DFT results

Within r²SCAN, Hf2PdZn3 (Fmmm) is found to have an avg. Bader vol. (Hf) of 15.0 Å^3, an avg. Bader vol. (Pd) of 21.0 Å^3 and an avg. Bader vol. (Zn) of 16.1 Å^3.

Within r²SCAN, Heusler Co2NbSn is found to have an avg. Bader vol. (Co) of 13.4 Å^3, an avg. Bader vol. (Nb) of 14.2 Å^3 and an avg. Bader vol. (Sn) of 17.5 Å^3.

Within r²SCAN, DyNi2B2 (C2/c) is found to have an avg. Bader vol. (Dy) of 15.2 Å^3, an avg. Bader vol. (Ni) of 12.8 Å^3 and an avg. Bader vol. (B) of 9.4 Å^3.

Within r2SCAN+rVV10, Cs4Ca3Cl10 (I4/mmm) is found to have an avg. Bader vol. (Cs) of 39.1 Å^3, an avg. Bader vol. (Ca) of 12.6 Å^3 and an avg. Bader vol. (Cl) of 34.6 Å^3.

C8H8O3 (P-1) was studied in r2SCAN+rVV10, where its avg. Bader vol. (C) equals 9.3 Å^3, its avg. Bader vol. (H) equals 5.1 Å^3 and its avg. Bader vol. (O) equals 17.0 Å^3.

KBr7 (Cmcm) was studied in r2SCAN+rVV10, where its avg. Bader vol. (K) equals 21.5 Å^3 and its avg. Bader vol. (Br) equals 35.4 Å^3.

Within r²SCAN, MoSn2 (P6222) is found to have an avg. Bader vol. (Mo) of 17.5 Å^3 and an avg. Bader vol. (Sn) of 22.5 Å^3.

Ag2CuAsO4 (P1) was studied in r²SCAN, where its avg. Bader vol. (Ag) equals 18.5 Å^3, its avg. Bader vol. (Cu) equals 11.3 Å^3, its avg. Bader vol. (As) equals 7.6 Å^3 and its avg. Bader vol. (O) equals 13.0 Å^3.

CsCuTiSe3 (P2_1/m) was studied in r2SCAN+rVV10, where its avg. Bader vol. (Cs) equals 35.9 Å^3, its avg. Bader vol. (Cu) equals 13.3 Å^3, its avg. Bader vol. (Ti) equals 9.8 Å^3 and its avg. Bader vol. (Se) equals 30.8 Å^3.

Ti4Rh2In5 (P2/m) was studied in r²SCAN, where its avg. Bader vol. (Ti) equals 11.7 Å^3, its avg. Bader vol. (Rh) equals 20.5 Å^3 and its avg. Bader vol. (In) equals 23.7 Å^3.

Within r2SCAN+rVV10, C7H9BrCuN (C2/c) is found to have an avg. Bader vol. (N) of 13.0 Å^3, an avg. Bader vol. (H) of 6.6 Å^3, an avg. Bader vol. (Cu) of 14.4 Å^3, an avg. Bader vol. (C) of 9.8 Å^3 and an avg. Bader vol. (Br) of 33.5 Å^3.

Within r²SCAN, CaBe2Ge2-type SrPd2Sb2 is found to have an avg. Bader vol. (Sr) of 19.6 Å^3, an avg. Bader vol. (Pd) of 22.5 Å^3 and an avg. Bader vol. (Sb) of 26.3 Å^3.

Sc4AgGa3 (P4/mmm) was studied in r²SCAN, where its avg. Bader vol. (Sc) equals 12.2 Å^3, its avg. Bader vol. (Ag) equals 25.6 Å^3 and its avg. Bader vol. (Ga) equals 25.9 Å^3.

Within r²SCAN, Fe14CoAl (Cmmm) is found to have an avg. Bader vol. (Fe) of 12.0 Å^3, an avg. Bader vol. (Co) of 12.3 Å^3 and an avg. Bader vol. (Al) of 7.7 Å^3.

Within r2SCAN+U+rVV10, Ra2MnCl6 (P2_1/c) is found to have an avg. Bader vol. (Ra) of 29.9 Å^3, an avg. Bader vol. (Mn) of 11.2 Å^3 and an avg. Bader vol. (Cl) of 31.7 Å^3.

Cs2NaCoF6 (C2/m) was studied in r2SCAN+U, where its avg. Bader vol. (Cs) equals 32.5 Å^3, its avg. Bader vol. (Na) equals 8.0 Å^3, its avg. Bader vol. (Co) equals 7.2 Å^3 and its avg. Bader vol. (F) equals 14.9 Å^3.

Sc4CuAu2Ga (R-3m) was studied in r²SCAN, where its avg. Bader vol. (Sc) equals 11.4 Å^3, its avg. Bader vol. (Cu) equals 21.4 Å^3, its avg. Bader vol. (Au) equals 29.6 Å^3 and its avg. Bader vol. (Ga) equals 23.7 Å^3.

MgMnPt4Al2 (R-3m) was studied in r²SCAN, where its avg. Bader vol. (Mg) equals 4.8 Å^3, its avg. Bader vol. (Mn) equals 9.7 Å^3, its avg. Bader vol. (Pt) equals 23.1 Å^3 and its avg. Bader vol. (Al) equals 5.5 Å^3.

Within r²SCAN, Bi3ScCr2O12 (C2/c) is found to have an avg. Bader vol. (Bi) of 18.0 Å^3, an avg. Bader vol. (Sc) of 8.8 Å^3, an avg. Bader vol. (Cr) of 6.9 Å^3 and an avg. Bader vol. (O) of 14.3 Å^3.

Within r²SCAN, CoNi2Cu (P4/mmm) is found to have an avg. Bader vol. (Co) of 10.3 Å^3, an avg. Bader vol. (Ni) of 10.9 Å^3 and an avg. Bader vol. (Cu) of 10.9 Å^3.

La3Au2O (C2/c) was studied in r²SCAN, where its avg. Bader vol. (La) equals 23.7 Å^3, its avg. Bader vol. (Au) equals 35.7 Å^3 and its avg. Bader vol. (O) equals 13.6 Å^3.

Within r2SCAN+rVV10, C8H12CoN2O4S (Pmc2_1) is found to have an avg. Bader vol. (N) of 11.8 Å^3, an avg. Bader vol. (H) of 5.7 Å^3, an avg. Bader vol. (Co) of 9.7 Å^3, an avg. Bader vol. (C) of 10.4 Å^3, an avg. Bader vol. (O) of 14.7 Å^3 and an avg. Bader vol. (S) of 3.5 Å^3.

Within r²SCAN, SrVOSe2 (C2/m) is found to have an avg. Bader vol. (Sr) of 17.1 Å^3, an avg. Bader vol. (V) of 9.8 Å^3, an avg. Bader vol. (O) of 14.1 Å^3 and an avg. Bader vol. (Se) of 28.3 Å^3.

Within r²SCAN, TiCo4Rh (F-43m) is found to have an avg. Bader vol. (Ti) of 9.6 Å^3, an avg. Bader vol. (Co) of 11.5 Å^3 and an avg. Bader vol. (Rh) of 17.2 Å^3.